Computed values

Q: What does HSE06 ΔSCF on r²SCAN geometries give for a Ga atom (with a share of the trapped electrons; neighbours O at 1.84, 1.88 and 1.89 Å; nearest metal In at 2.63 Å; 2.2 Å from the defect) at an O vacancy holding one H (charge -1; as H on metal; the missing O was bonded to 1 In and 3 Ga; nearest metals Ga at 2.0 Å, Ga at 2.2 Å, Ga at 2.5 Å, In at 2.5 Å and In at 2.9 Å) in amorphous InGaZnO₄ (remark: not checked against measurements; a learned potential made the glass; metals trap two of the electrons, and in HSE06 such forms are almost never as stable as charge +1; without the cell's charged background, about 0.2 eV higher per unit of positive charge)?
A: The core-level Ga 2p binding-energy shift (relative to its element's mean in the defect-free film) is -0.30 eV.

Task: estimate the PBEsol ΔSCF on r²SCAN geometries result for a sulfur-for-arsenic substitution (SAs) in CuAu-I ordered In₀.₅Ga₀.₅As (P4̄m2) (In and Ga in alternate (001) planes (the real alloy is mostly random), charge +1, atom: Ga with 3 As at 2.46 Å and 1 S at 2.52 Å, 2.5 Å from the defect) (remark: such values missed their lab check, which had only other elements; one k-point can split like atoms by about 0.3 eV).
Answer: core-level Ga 2p binding-energy shift (relative to the perfect crystal) 0.50 eV

Task: estimate the r²SCAN ΔSCF result for a Ga atom (neighbours O at 1.88, 1.89 and 1.90 Å; H at 1.54 Å; nearest metal Ga at 3.01 Å; 1.54 Å from the defect) at an O vacancy holding two H (charge 0; as two H on metals; the missing O was bonded to 1 In, 1 Ga and 2 Zn; nearest metals Zn at 1.7 Å, Ga at 1.9 Å, Zn at 2.3 Å, In at 2.4 Å and Zn at 3.5 Å) in non-crystalline In–Ga–Zn oxide with [In]:[Ga]:[Zn] = 1:3:2 (remark: not checked against measurements; a learned potential made the glass).
Answer: core-level Ga 2p binding-energy shift (relative to its element's mean in the defect-free film) 0.54 eV

Q: What does r²SCAN ΔSCF give for a Ga atom (neighbours O at 1.82, 1.89, 1.95, 2.04 and 2.04 Å; nearest metal Ga at 3.11 Å; 2.0 Å from the defect) at an O vacancy (charge +2; the missing O was bonded to 3 Ga; nearest metals Ga at 1.7 Å, Ga at 2.0 Å, Ga at 2.0 Å, Ga at 3.0 Å and Ga at 3.5 Å) in amorphous Ga₂O₃ (remark: not checked against measurements; a learned potential made the glass; includes a lasting rearrangement of the glass; without the cell's charged background, about 0.2 eV higher per unit of positive charge)?
A: The core-level Ga 2p binding-energy shift (relative to its element's mean in the defect-free film) is 0.18 eV.

Q: What does LAK ΔSCF on r²SCAN geometries give for a Ga atom (with a share of the trapped electrons; neighbours O at 1.92, 1.93 and 1.96 Å; nearest metal Ga at 2.58 Å; 1.51 Å from the defect) at an O vacancy (charge 0; the missing O was bonded to 2 Ga and 1 Zn; nearest metals Ga at 1.5 Å, Ga at 1.6 Å, Zn at 2.1 Å, Zn at 3.4 Å and Ga at 3.5 Å) in non-crystalline In–Ga–Zn oxide with [In]:[Ga]:[Zn] = 1:2:1 (remark: not checked against measurements; a learned potential made the glass)?
A: The core-level Ga 2p binding-energy shift (relative to its element's mean in the defect-free film) is 0.03 eV.

Q: What does LAK ΔSCF on r²SCAN geometries give for a random atom in non-crystalline In–Ga–Zn oxide with [In]:[Ga]:[Zn] = 2:3:1 (defect-free) (remark: not checked against measurements; a learned potential made the glass)?
A: The core-level Ga 2p binding-energy shift (relative to its element's mean in the defect-free film, mean over 4 sites) is 0.21 eV, the core-level Ga 2p binding-energy shift (relative to its element's mean in the defect-free film, lowest of 4 sites) is -0.17 eV, the core-level Ga 2p binding-energy shift (relative to its element's mean in the defect-free film, highest of 4 sites) is 0.48 eV, the scatter (1σ) of the core-level Ga 2p binding-energy shift (over 4 sites) is 0.27 eV, the core-level In 3d binding-energy shift (relative to its element's mean in the defect-free film, mean over 4 sites) is -0.27 eV and the core-level In 3d binding-energy shift (relative to its element's mean in the defect-free film, lowest of 4 sites) is -0.65 eV.

Task: estimate the r²SCAN ΔSCF result for a nitrogen interstitial next to a tin-for-gallium substitution (Nᵢ–Sn_Ga) in GaN (charge 0, atom: Ga with 5 N at 1.94 to 2.00 Å, 2.0 Å from the defect) (remark: such values missed their lab check, which had only other elements).
Answer: core-level Ga 2p binding-energy shift (relative to the perfect crystal) -0.33 eV, initial-state part of the Ga 2p shift (relative to the perfect crystal) -0.38 eV and final-state (screening) part of the Ga 2p shift (relative to the perfect crystal) 0.05 eV

Task: estimate the LAK ΔSCF on r²SCAN geometries result for the nearest metal to an H on metal at interstitial H (charge -1) in non-crystalline In–Ga–Zn oxide with [In]:[Ga]:[Zn] = 1:3:6 (remark: not checked against measurements; a learned potential made the glass; without the cell's charged background, about 0.2 eV higher per unit of positive charge; some sites include a lasting rearrangement of the glass; most sites probably have a lower form).
Answer: core-level Ga 2p binding-energy shift (relative to its element's mean in the defect-free film, mean over 7 sites where that is Ga) -0.16 eV, core-level Ga 2p binding-energy shift (relative to its element's mean in the defect-free film, lowest of 7 sites where that is Ga) -0.47 eV, core-level Ga 2p binding-energy shift (relative to its element's mean in the defect-free film, highest of 7 sites where that is Ga) 0.22 eV, core-level Zn 2p binding-energy shift (relative to its element's mean in the defect-free film, mean over 9 sites where that is Zn) 0.08 eV, core-level Zn 2p binding-energy shift (relative to its element's mean in the defect-free film, lowest of 9 sites where that is Zn) -0.31 eV and core-level Zn 2p binding-energy shift (relative to its element's mean in the defect-free film, highest of 9 sites where that is Zn) 0.68 eV